According to hybrid DFT (HSE06), a Cu atom occupying a Ge lattice site (CuGe) in tetragonal GeO2 (charge 0, spin 3/2, about Cs symmetry, nucleus: Cu with 6 O at 1.90 to 1.98 Å, part of the defect and with the most spin) (remark: transition-metal guests' couplings missed their lab check; much of the isotropic part may be the PAW potential's error; the orbital term is left out, and may be large) has a principal ⁶³Cu hyperfine value (smallest in size) of -185 MHz, a principal ⁶³Cu hyperfine value (middle in size) of -192 MHz, a principal ⁶³Cu hyperfine value (largest in size) of -219 MHz and a core-polarization part of the isotropic ⁶³Cu hyperfine coupling of -114 MHz.
According to hybrid DFT (HSE06), a Cu–N defect pair (CuZn–NO) in O1 Zn1 (charge +3, spin 1/2, about Cs symmetry, nucleus: Cu with 2 O at 1.81 Å and 1 N at 1.88 Å, part of the defect, 1.88 Å from the atom with the most spin) (remark: transition-metal guests' couplings missed their lab check; may be spin-contaminated; much of the isotropic part may be the PAW potential's error; the orbital term is left out, and may be large) has a principal ⁶³Cu hyperfine value (smallest in size) of -13.1 MHz, a principal ⁶³Cu hyperfine value (middle in size) of -250 MHz, a principal ⁶³Cu hyperfine value (largest in size) of 379 MHz and a core-polarization part of the isotropic ⁶³Cu hyperfine coupling of 143 MHz.
At the hybrid DFT (HSE06) level, a Sr–Cu defect pair (Sr_{Hf}–Cu_{i}) in baddeleyite-type HfO2 (charge +2, spin 1/2, about C1 symmetry, nucleus: Cu with 4 O at 1.81 to 1.83 Å and 2 Hf at 2.58 to 2.59 Å, part of the defect, 3.7 Å from the atom with the most spin) (remark: transition-metal guests' couplings missed their lab check) shows a principal ⁶³Cu hyperfine value (smallest in size) of 0.01 MHz, a principal ⁶³Cu hyperfine value (middle in size) of -0.37 MHz, a principal ⁶³Cu hyperfine value (largest in size) of -1.01 MHz and a core-polarization part of the isotropic ⁶³Cu hyperfine coupling of 0.12 MHz.